Simulation summary

CO2-III (+2.4% uniaxial deformation along [100], cell otherwise fixed) was studied in r2SCAN-L, where its harmonic average of the effective mass of holes over crystal directions equals 3.550 m_0.
InAl3AsSb3 (Amm2) was studied in PBEsol+D3(BJ), where its calculated Eg equals 0.37 eV.
Ti2Cr (I4/mmm) (biaxially strained by +3% in the (001) plane, cell otherwise fixed) was studied in HSE, where its density of electronic states g(E) within roughly 0.2 eV on either side of the Fermi level equals 0.828 states/eV per atom and its Fermi velocity averaged over the Fermi surface equals 3.853 10⁵ m/s.
Fe2PtNi3 (P4/mmm) (biaxially strained by -2.4% in the (001) plane, cell otherwise fixed) was studied in r²SCAN, where its density of electronic states g(E) within roughly 0.2 eV on either side of the Fermi level equals 0.844 states/eV per atom, its spin polarization near the Fermi level equals -59.59 % and its max. atomic spin moment ms equals 2.868 μ_B.
CdHg2Zn3Se6 (Pmm2) was studied in evGW0@r2SCAN, where its threshold energy for strong absorption (10 per micrometer) equals 2.622 eV, its reflectance R at λ = 589 nm equals 22.56 %, its real part of the complex refractive index at 589 nm equals 2.764, its imaginary refractive index (589 nm) equals 0.332, its real part of the complex refractive index at 193 nm equals 2.378 and its imaginary refractive index (193 nm) equals 2.131.
Within r²SCAN, Ag2LaSbTe3S (Pm) is found to have a cell volume per atom of 28.9 Å³ per atom.
Within GGA-PBEsol, MnTiZr6 (P-6m2) is found to have a ΔEf of 0.10 eV/atom.
Within GGA-PBEsol, FeCo2B (Pnma) (biaxially strained by -1.2% in the (010) plane) is found to have a net spin moment of 1.10 μB/atom.
Within optPBE-vdW, BaPdAuGa (R3m) is found to have a ΔEf of -0.66 eV/atom.
BaSrNiSbO6 (F-43m) was studied in LAK, where its density of electronic states g(E) within roughly 0.2 eV on either side of the Fermi level equals 0.167 states/eV per atom.
NbW3S7Se (P3m1) was studied in r²SCAN, where its density of electronic states g(E) within roughly 0.4 eV on either side of the Fermi level equals 0.202 states/eV per atom.
Within HSEsol+SOC, K2AgAuS2 (P-6m2) (P-6m2 order with 50% unlike pairs) is found to have a calculated Eg of 0.35 eV.